Calculated properties

Interstitial B in ZnInGaO4 (space group R3m) (ordered model, charge +3) was studied in DFT (r2SCAN), where its on-site spring constant k_min of boron in the most compliant direction equals 14.6 eV/Å², its intermediate principal value of the onsite force-constant tensor Φii of the boron atom equals 43.3 eV/Å² and its maximum principal value of the onsite force-constant tensor Φii of the boron atom equals 47.7 eV/Å².
Within optB88-vdW//rev-vdW-DF2, the reaction Rh(acac)(cod)* → Rh(cod)* + acac* on Rh(111) precovered with 10.2 Si per nm² (1.57 nm² cell, acac: acetylacetonate, cod: 1,5-cyclooctadiene) (remark: the same calculation in rev-vdW-DF2 missed its lab check on clean surfaces' barriers; a bond is so stretched that an adsorbate may be little more than its pieces; an adsorbed state may be short-lived; only an estimate, as no saddle converged) is found to have a reaction barrier measured from the adsorbed reactant of 0.29 eV.